DFT results

Q: What does HSE06 give for V_O in cubic K2AgSb3O9 (Pn-3, no. 201) (12f site at (0.61, 0.25, 0.25)) (remark: further charges may be stable)?
A: The (2+/+) charge transition level above the VBM is 1.64 eV, the (2+/+) charge transition level below the CBM is 1.27 eV, the (+/0) charge transition level above the VBM is 1.76 eV and the (+/0) charge transition level below the CBM is 1.16 eV.

Q: What does r²SCAN+rVV10 with HSE06 band edges give for In_Ga in tetragonal AgCuInGaTe4 (I-4, no. 82) (growth conditions giving the lowest defect formation energy)?
A: The E_f(q = 0, E_F = E_VBM) is 0.04 eV.

Q: What does r²SCAN+rVV10 give for a (011)-oriented surface of monoclinic Ba2SiTe2Se2 (P21/m, no. 11) (BaTe-terminated, with Se beneath, from the bulk band edges)?
A: The electron affinity is 2.63 eV.

Q: What does r²SCAN with HSE06 band edges give for interstitial H in beta-CdP2 (P43212)?
A: The (+/-) charge transition level above the VBM is 1.44 eV and the (+/-) charge transition level below the CBM is 0.70 eV.

Q: What does r²SCAN+rVV10 give for a (010)-oriented surface of orthorhombic Ag2SnTeS2 (Imm2, no. 44) (Ag-terminated, with S beneath, from the bulk band edges)?
A: The E_vac − E_VBM is 5.31 eV.

Task: estimate the HSE06 result for a (001)-oriented surface of triclinic C12H12CdN12 (P-1, no. 2) (N-terminated, with C (out of CH) and C beneath, from the bulk band edges).
Answer: E_vac − E_VBM 8.07 eV

Q: What does r²SCAN with HSE06 band edges give for V_Sr in triclinic SrWON2 (P1, no. 1) (1a site at x = 0.49, y = 0.53, z = 0.48, in equilibrium with the competing phases the host would decompose into)?
A: The E_f(q = +2, E_F = E_VBM) is 2.16 eV, the E_f(q = 0, E_F = E_VBM) is 4.52 eV and the E_f(q = -2, E_F = E_VBM) is 5.62 eV.

Q: What does r2SCAN give for the dilute limit of Nb doping in orthorhombic LaAsS (Pnma, no. 62) (remark: it replaces La)?
A: The ΔH_sol at saturation is 2.04 eV and the volume change ΔV is -17.2 Å³ per solute atom.

Q: What does HSE06 give for the (Si_Y + Al_Y) complex in cubic yttria (Ia-3, no. 206) (remark: the host may rearrange around Al_Y–Si_Y(+3))?
A: The binding energy E_b (Al_Y• + Si_Y•• ⇌ (Al_Y–Si_Y)•••, positive means attraction) is 0.68 eV.

Q: What does r²SCAN+rVV10 give for the (001) surface of CaB3O3(OH)5·H2O (P-1) (ending in H over H and O3H2)?
A: The calculated band gap energy at the crystal face is 6.06 eV.

Task: estimate the r²SCAN with HSE06 band edges result for Si_P in hexagonal CaGa2P2 (P63/mmc, no. 194) (growth conditions giving the lowest defect formation energy).
Answer: defect formation energy with E_F halfway between the VBM and CBM 0.05 eV

Task: estimate the r²SCAN+rVV10 result for trigonal Ca2Bi2Se5 (P-3m1, no. 164).
Answer: monolayer EA 4.58 eV, layer thickness d (between outermost atomic centres) 13.82 Å, monolayer strain on release from the crystal -0.2 %, interlayer spacing in the crystal 16.64 Å and closest interlayer contact distance 3.72 Å

Q: What does r²SCAN+rVV10 give for a (110)-oriented surface of monoclinic Ag2Sn3Se4 (C2/m, no. 12) (Sn-terminated, with AgSe beneath)?
A: The surface formation energy is 0.39 J/m².

Task: estimate the r²SCAN+rVV10 result for trigonal Y3SeBr4Cl3 (P3m1, no. 156).
Answer: atomic volume 31.8 A^3/atom

Task: estimate the r²SCAN with HSE06 band edges result for V_H in rhombohedral K2LiAlH6 (R-3m, no. 166) (18h site at (0.14, 0.86, 0.46)).
Answer: PL FWHM (300 K, hole capture, initial charge 0) 0.79 eV

Q: What does r2SCAN give for the dilute limit of W doping in rock-salt tantalum carbide (Fm-3m, no. 225) (remark: it replaces Ta)?
A: The ΔH_sol at saturation is 0.81 eV and the volume change ΔV is -1.6 Å³ per solute atom.